Compound & Symmetry & Functional & Result \\
\hline
AgFeBr4 & P-42c & r2SCAN+U+rVV10 & paramagnetic Curie temperature θp -52 K \\
HgGe2S4 & No. 87 & r2SCAN+rVV10 & average atomic basin volume of mercury from Bader analysis 40.4 Å^3; average atomic basin volume of germanium from Bader analysis 13.0 Å^3; average atomic basin volume of sulfur from Bader analysis 30.3 Å^3 \\
C16H15NO2S & No. 2 & r2SCAN+rVV10 shifted to the HSE06 gap & photon energy hν at the 1 per micron onset of direct absorption 3.65 eV; calculated offset of the absorption onset above the band gap 0.06 eV; photon energy hν at the 10 per micron onset of direct absorption 3.65 eV; direct optical absorption coefficient α at λ = 589 nm 0.00 per μm; ideal solar cell efficiency for a 0.5 μm thick absorber with direct absorption only 0.7 % \\
Rb3SmDy2S6 & C2/m & r2SCAN+rVV10 & VB1–VB2 splitting 0.00 eV \\
GdUIr2 & No. 11 & r2SCAN & heat of formation -0.8 eV atom⁻¹ \\
NbRh & Pmma & r2SCAN & nearest-neighbour Nb–Rh distance 2.75 Å \\
RbAgYF5 & No. 15 & r2SCAN shifted to the HSE06 gap & long-wavelength limit of the optical refractive index n∞ 1.47; high-frequency dielectric constant 2.17; RI at 589 nm 1.48; optical anisotropy Δn in the long-wavelength limit 0.022; Δn at 589 nm 0.023; Abbe number 73 \\
Li4Ca3Si2N6 & C2/m & HSE06 & calculated energy gap 3.5 eV \\
La9Ru4In5 & No. 139 & r2SCAN & ρλ figure of merit along the worst transport axis 31.0 ×10⁻¹⁶ Ω m² \\
Ca2BeMnO5 & No. 36 & r2SCAN+U & electron effective mass along the a axis 0.81 m0; electron effective mass along [001] 1.4 m0; electron effective mass me* along the b direction 43 m0 \\
Ag2GaGeSe4 & No. 82 & r2SCAN+rVV10 & reflectance at 450 nm 32 %; reflectance at 550 nm 30 %; reflectance at 633 nm 25 %; reflectance at 650 nm 24 % \\
C16H12Br2CuN8 & No. 2 & HSE06 & calculated energy gap 2.9 eV \\